Simulation summary

Compound & Space group & System & Theory & Remark & Formation energy ΔE$_f$ with the Fermi level at the center of the bandgap [eV] \\
\hline
Li2GeF6 & P42/mnm & Tm on Li's site, in the growth that favours it most & r2SCAN with HSE06 band edges & - & 1.26 \\
Ba$_3$Al$_4$O$_9$ & #2 & La-for-Ba substitution, 2i site, fractional coordinates 0.18, 0.56, 0.15, growth regime where this defect forms most readily & r2SCAN with HSE06 band edges & further charges may be stable & -0.89 \\
hexagonal perovskite Ba$_5$Ta$_4$O$_{15}$ & - & W-for-Ta substitution, Wyckoff 2c, x = 0, y = 0, z = 0.31, in the chemical potential limit that most favors the defect & r2SCAN with HSE06 band edges & further charges may be stable & -1.23 \\
GaAl3P4 & P-43m & Ce on Ga's site, in the growth that favours it most & r2SCAN with HSE06 band edges & further charges may be stable & 2.69 \\
CdCN$_2$ & #166 & Co-for-Cd substitution, in equilibrium with the host's decomposition products & r2SCAN with HSE06 band edges & - & 0.82 \\
ordered inverse spinel Mg$_2$TiO$_4$ & - & Al-for-Ti substitution, at the allowed chemical potentials that minimize its formation energy & r2SCAN with HSE06 band edges & - & 0.65 \\
LaBiO$_4$ & #15 & Pm-for-La substitution, in equilibrium with the host's decomposition products & r2SCAN with HSE06 band edges & - & 0.12 \\
Sr$_7$Zr(BO$_3$)$_6$ & #148 & Nb-for-Zr substitution, at the allowed chemical potentials that minimize its formation energy & r2SCAN with HSE06 band edges & - & -0.08 \\
Sc$_{11}$Nb$_3$O$_{24}$ & #1 & Cl-for-O substitution, Wyckoff position 1a at (0.47, 0.15, 0.01), chemical potentials most favourable to the defect & r2SCAN with HSE06 band edges & further charges may be stable & 0.60 \\
YAP (YAlO$_3$) & - & Eu-for-Y substitution, at the allowed chemical potentials that minimize its formation energy & r2SCAN with HSE06 band edges & - & 0.12 \\
brannerite CdV$_2$O$_6$ & - & Mo-for-vanadium substitution, at the allowed chemical potentials that minimize its formation energy & r2SCAN with HSE06 band edges & further charges may be stable & -0.57 \\
SrAu$_2$S$_2$ & #141 & Mn-for-Sr substitution, at the allowed chemical potentials that minimize its formation energy & r2SCAN+rVV10 with HSE06 band edges & - & 1.23 \\
InGa3N4 & Cm & Mg on In's site, in equilibrium with the phases into which the crystal would decompose & r2SCAN with HSE06 band edges & - & 0.60 \\
AgBiF$_4$ & #123 & H interstitial defect, at the allowed chemical potentials that minimize its formation energy & r2SCAN with HSE06 band edges & - & 1.25 \\
molybdenite (MoS$_2$) & #194 & N-for-S substitution, at the allowed chemical potentials that minimize its formation energy & r2SCAN+rVV10 with HSE06 band edges & - & 1.19 \\
Al5C3N & P63/mmc & B on C's site, site 2a at 0 0 0, in the growth that favours it most & r2SCAN with HSE06 band edges & further charges may be stable & 0.36 \\
NbO(AsO$_4$) & #85 & Mo-for-As substitution, at the allowed chemical potentials that minimize its formation energy & r2SCAN with HSE06 band edges & further charges may be stable & -0.28 \\
ScAlCO & #186 & N-for-O substitution, at the allowed chemical potentials that minimize its formation energy & r2SCAN with HSE06 band edges & - & 0.90 \\
ordered Ba$_{1.5}$Sr$_{1.5}$SbN & #194 & antisite Ba on the Sr sublattice, at the allowed chemical potentials that minimize its formation energy & r2SCAN+rVV10 with HSE06 band edges & - & 0.12 \\
WSb2O6 & P-1 & Cl on O's site, site 2i at 0.31 0.12 0.44, in the growth that favours it most & r2SCAN with HSE06 band edges & further charges may be stable & 0.36 \\
ZrGeO4 & I41/a & Al on Ge's site, in the growth that favours it most & r2SCAN with HSE06 band edges & - & 0.10 \\
BaZnO$_2$ & #152 & Mn-for-Zn substitution, at the allowed chemical potentials that minimize its formation energy & r2SCAN with HSE06 band edges & - & 0.23 \\
Ca2Ti3O8 & C2/m & interstitial Ca, in the growth that favours it most & r2SCAN with HSE06 band edges & further charges may be stable & -0.64 \\
RTP (RbTiO(PO$_4$)) & - & Nb-for-Ti substitution, Wyckoff position 4a at (0.13, 0.5, 0.57), chemical potentials most favourable to the defect & r2SCAN with HSE06 band edges & - & -1.56 \\